Calculated properties

AcScO3 [Imma] was studied in HSE06, where its length of lattice vector a equals 5.775 angstrom, its cell parameter along the b axis equals 8.193 angstrom and its lattice parameter c equals 5.831 angstrom.